LDA gives an aluminum-for-magnesium substitution (next to 1 S and 3 Te) in Mg₃S₂Te [P3m1] (1-in-12 replacement) (remark: doubtful: it includes the strain energy of another functional's geometry) a substitution energy of 1.62 eV.
LDA gives the (1 1 1) facet of bcc indium (7.7 Å thick film) (remark: doubtful: it includes the strain energy of another functional's geometry) a surface energy of 0.50 J/m2. In experiments on In (I4/mmm), the mean surface energy is 0.63 J/m² (generally measured just below melting point).
GFN1-xTB (tight binding) predicts that Ge₇C [P3m1] has a density of states within about 0.4 eV of the Fermi level of 0.159 states/eV per atom.
HSE06@PBE gives the (1 1 0) facet of InGa₂P₃ [Cmc2₁] (7.7 Å thick film) a calculated smallest direct gap of 2.602 eV.